First-principles data

crystal  case  method  remark  energy of the initial state relative to the neutral passivated site alone and H2 in the gas [eV]  energy of the transition state relative to the neutral passivated site alone and H2 in the gas [eV]  energy of the final state relative to the neutral passivated site alone and H2 in the gas [eV]
C dangling bond with threefold Si back-bonding near the nitrided SiO₂/4H-SiC interfaces on the polar c-plane faces  0.9 Å into the 4H-SiC from interface 2, the C face, (000-1), of 4H-SiC against nitrided SiO2, total charge 0, reaction: C-H + H′2 → C-H′ + HH′  r²SCAN  one path at one site in one model; the same calculation in HSE06 missed its lab check  1.02  3.50  1.02